## shandite Co3In2S2, neutral N in an interstitial position (N_i), 28-atom host supercell, chemical potentials taken from the elemental phases
PBEsol results
formation energy: 0.92 eV